Calculated properties

| Crystal | Symmetry | System | Theory | Remark | Result |
|---|---|---|---|---|---|
| clean W(110) | - | bis(cyclopentadienyl)dihydridomolybdenum adsorbed on a full inhibitor layer of acetic acid (bound by AcOH → C2H3O2* + ½ H2; 7.4 per nm²), less one molecule per cell,, 1.48 nm² cell | optB88-vdW//r²SCAN+rVV10 | not checked against measurements | molecular adsorption energy (negative if bound) -0.56 eV |
| β-gallium oxide | - | interstitial H, charge +1, no free-carrier scattering, 1e20 defects/cm³, averaged over directions | HSE06 (partly with r²SCAN force constants) + T-matrix and Boltzmann transport | the same calculation in r2SCAN missed its lab check on dopants that give free carriers; the defect's scattering is probably a little low; probably a little high, from the phonon mesh | reduction of the lattice thermal conductivity at 300 K 5.2 %; added thermal resistivity at 300 K 3.4 m K/kW |
| amorphous In-Zn oxide (In:Zn = 1:3) | - | O atom (bonded to 1 In and 3 Zn at 1.97 to 2.22 Å), defect-free, quenched sample 4 | DFT (r2SCAN) | such values missed their lab check; a learned potential made the glass | quadrupole coupling C_Q of ¹⁷O -2.40 MHz; field-gradient asymmetry η 0.20 |
| one B atom replacing one Si atom 4.4 Å under the Si-terminated (112) face of WSi<sub>2</sub> in its tetragonal form | - | - | RPBE on rescaled rev-vdW-DF2 geometries | the same calculation in rev-vdW-DF2 missed its lab check on pure metals | substitution energy (B taken from gaseous BH3 minus 3/2 H2, Si returned to solid Si) 0.85 eV |
| clean Si-Co-Si trilayer-terminated CoSi<sub>2</sub>(111) | - | C atom (bonded to 2 H, C and S) of intact adsorbed EtSH, coverage 0.91 per nm² | PBEsol ΔSCF on r²SCAN+rVV10 geometries | its lab check passed, but had no case like this | core-level C 1s binding energy (from the Fermi level, calibrated to one measured line) 284.90 eV |
| w-indium nitride | - | interstitial O | DD-RSH-CAM | a charge may not be stable; a lower state may be missing; a further charge may be stable; this method missed its lab check | highest stable charge 2 e |
| single gas-phase pair of neutral Co and Br atoms | - | lowest electronic state found, head-on collision, by centre-of-mass energy | scalar-relativistic MP2 | not checked against measurements | distance of closest approach (at 1 eV) 1.656 Å; distance of closest approach (at 3 eV) 1.587 Å; distance of closest approach (at 10 eV) 1.442 Å; distance of closest approach (at 30 eV) 1.243 Å; distance of closest approach (at 100 eV) 0.998 Å; distance of closest approach (at 300 eV) 0.793 Å |
| As on Ga's site with added H near the interface of Al2O3 on As-terminated In0.5Ga0.5As(001) | - | 8.3 Å into the In0.5Ga0.5As from interface 1, the upper As-terminated (001) face of In0.5Ga0.5As against Al2O3 | DFT (r2SCAN) | one site in one model; shallow levels aren't counted; the passivant doesn't stay bonded at the defect | stable charge across the gap of In0.5Ga0.5As 1 e |
| hydroxylated α-Al<sub>2</sub>O<sub>3</sub>(0001) slab bearing 15.3 bridge-bonded OH per nm² | - | etch step *Al + *OH + HF(g) + NH3(g) → *Al-F + H2O(g) + NH3(g) (HF turning OH into H2O, with NH3 as the proton's relay), 1.37 nm² cell | rev-vdW-DF2//r²SCAN+rVV10 | not checked against measurements | co-adsorption energy of both molecules before reaction (negative if bound) -1.26 eV; reaction energy (from the separated reactants to the separated products, at the best site found) -0.70 eV |
| clean Mo(110) | - | C atom (bonded to 3 C and Ru; one of 2 alike) of intact adsorbed tricarbonyl(2,3-dimethylbutadiene)ruthenium, coverage 0.89 per nm² | r²SCAN ΔSCF on r²SCAN+rVV10 geometries | not checked against measurements; at best metastable, as a reacted form is lower | initial-state part of the C 1s shift (relative to C bonded to 3 C and Ru in gaseous Ru(dmbd)(CO)3, after adding the adsorbate-free surface's work function) 0.48 eV |
| bilayer α-In<sub>2</sub>Se<sub>3</sub> with AbBcA BaCcB stacking (tetrahedral sides facing away from each other) | - | under a vertical pressure of 0.5 GPa, sites lettered from the bottom, anions in capitals | optB86b-vdW | not checked against measurements; a layer's own planes slip at some shifts, so it may keep its form only by symmetry | calculated band gap 0.5 eV |
| Al_Ti substitutional defect in the TiN(111)/m-HfO<sub>2</sub>(001)/TiN(111) heterostructure | - | in the electrode's outer plane at interface 1, at a site bonded to 1 Hf + 3 N + 1 O, 6.3×10¹³ per cm² | DFT (PBEsol) | one site in one model; the oxide holds a little charge at the Fermi level; only its sign was checked against measurements | shift of the electron barrier (positive if the effective work function rises) -0.01 eV |
| gaseous TaEtCl⁻ | - | triplet, anion of: chloro(ethyl)tantalum | ωB97X-D3(BJ) | a ground state's spin is unsure | zero-point energy 1.704 eV |
| dititanium nitride | P4<sub>2</sub>/mnm, No. 136 | solute Mn atoms, rich limits set by the pure elements or spontaneous vacancies, ignoring other compounds | RPBE on r²SCAN geometries | the same calculation in r2SCAN missed its lab check | equilibrium activation energy of diffusion by Ti vacancies, from its most stable site (Ti-rich) 5.35 eV; equilibrium activation energy of diffusion by Ti vacancies, from its most stable site (N-rich) 3.57 eV |
| Cl/Si(001)-(2×1) with ε∥ = +1.5% | - | reaction GeH4(g) + Cl* → H* + GeH3Cl(g) (exchange with a surface group; the two bonds swap partners) at a surface Si atom, 2.44 nm² cell | transition-state theory on rev-vdW-DF2//r²SCAN+rVV10 | not checked against measurements | log10 of the rate of crossing the barrier in s⁻¹ (from the gas at 1 Torr, per free site, 400 °C) -7.5; log10 of the rate of crossing the barrier in s⁻¹ (from the gas at 1 Torr, per free site, 600 °C) -5.0; log10 of the rate of crossing the barrier in s⁻¹ (from the gas at 1 Torr, per free site, 800 °C) -3.4; log10 of the rate of crossing the barrier in s⁻¹ (from the gas at 1 Torr, per free site, 1000 °C) -2.3 |
| (010) facet of YF<sub>3</sub> | - | reaction Y* + 3 F* → Y vacancy + YF3(g) at a top Y atom (originally bonded to 8 F), 1.66 nm² cell | HSE06-D3(BJ)//r²SCAN+rVV10 | not checked against measurements | desorption energy of the etch product 5.97 eV |
| single gas-phase pair of neutral Kr and Hf atoms | - | lowest electronic state found, head-on collision, by centre-of-mass energy | scalar-relativistic MP2 | not checked against measurements; lacks spin-orbit coupling, which matters here | distance of closest approach (at 1 eV) 2.470 Å; distance of closest approach (at 3 eV) 2.134 Å; distance of closest approach (at 10 eV) 1.801 Å; distance of closest approach (at 30 eV) 1.497 Å; distance of closest approach (at 100 eV) 1.185 Å |
| an isolated pair of neutral N and Ar atoms | - | lowest electronic state found, relative to the separate atoms | scalar-relativistic r²SCAN | not checked against measurements | interaction energy (1.4 Å apart) 5.086 eV; interaction energy (1.5 Å apart) 4.014 eV; interaction energy (1.6 Å apart) 3.393 eV; interaction energy (1.8 Å apart) 2.854 eV; interaction energy (2 Å apart) 1.520 eV; interaction energy (2.2 Å apart) 0.773 eV |
| InGaZnO<sub>4</sub> in the amorphous phase | - | O atom (bonded to 2 In, 1 Ga and 1 Zn; 3.49 Å from the defect) at interstitial H (charge -1; as a hydroxyl; nearest metals Ga at 2.5 Å, In at 2.6 Å, Zn at 2.8 Å, Zn at 2.9 Å and In at 3.1 Å) | LAK on r²SCAN geometries | such values missed their lab check; a learned potential made the glass; it may ionize in a larger cell; metals trap two of the electrons, and in HSE06 such forms are almost never as stable as charge +1 | quadrupole coupling C_Q of ¹⁷O -2.02 MHz |
| amorphous SiO<sub>2</sub> with a methylated surface, used as a model of SiOCH, having 2.8 Si-CH<sub>3</sub> and 1.4 OH per square nanometer | - | full inhibitor layer of phenol (bound by phenol → C6H5O* + H*, opening a bond of the surface), 1.45 nm² cell, 3.4 molecules per nm² | r²SCAN+rVV10 | one patch of a glass that a learned potential made; the slab may have a lower form; this layer may not form | mean length of the O-Si bonds to the surface 1.64 Å; mean Bader charge of a molecule's largest adsorbed fragment -0.83 e; change in the cell's dipole moment from the uninhibited surface (positive if its positive end points outward) 0.01 e Å |
| MnP-type NiSi(010) / 7 atomic planes of N-terminated rock-salt TiN(111) / bcc W(110) junction | - | listed from the bottom up, matched at 4:15:16 surface cells, strained by up to 4.1%, close-packed rows parallel | DFT (r2SCAN) | an idealized interface; a lower structure may exist | net Bader charge per area of the lower NiSi 7.5 e/nm²; net Bader charge per area of the TiN -18.3 e/nm²; net Bader charge per area of the upper W 10.8 e/nm² |
| e + ICl → I+ + Cl- + e (ion-pair production, gas phase) | - | - | PBE0-D3(BJ)//ωB97X-D3(BJ) | not checked against measurements | thermochemical threshold energy at 0 K 8.97 eV |
| elementary step cyclo[C(C(C)(CH<sub>3</sub>))CCC(CH<sub>2</sub>)CHCH]* + O* -> cyclo[C(C(C)(CH<sub>3</sub>))CCC(CH)CHCH]* + OH* on the Ru(0001) surface | - | - | rev-vdW-DF2 | - | C-H distance in the transition state (breaking bond) 1.44 Å; H-O distance in the transition state (forming bond) 1.19 Å; magnitude of the transition state's imaginary frequency (rigid slab) 1386 cm-1; net Bader charge on the adsorbate in the transition state -1.75 e; zero-point correction to the forward barrier -0.16 eV |
| rock-salt MgO with 6 Be for Mg in 16 formula units | - | lowest arrangement found, stress-free, space group P1, pseudocubic axes a ≤ b ≤ c | DFT (LDA) | not checked against measurements; the rock-salt cell is probably only metastable; the rock-salt cell is far from its ideal form; includes local shifts around the defects | mean polar displacement of Mg along a 0.218 Å; mean polar displacement of Mg along b 0.215 Å; mean polar displacement of Mg along c 0.085 Å; ionic polarization from formal charges 16.7 μC/cm² |